amorphous HfO2 with 6.7 OH/nm², reaction [C7H5O2]* + Hf(NMe2)4 → NMe2* + [C7H5O2]Hf(NMe2)3* (Hf(NMe2)4 = tetrakis(dimethylamido)hafnium) at a full inhibitor layer of benzoic acid (bound by PhCOOH + OH* → C7H5O2* + H2O; 5.0 per nm²), 1.19 nm² surface unit cell by HSE06-D3(BJ)//r²SCAN+rVV10 (remark: not checked against measurements; from a constrained structure, not a true saddle; one patch of a glass that a learned potential made) => apparent barrier (transition state vs. separated reactants) 5.94 eV, activation barrier relative to the adsorbed state 6.73 eV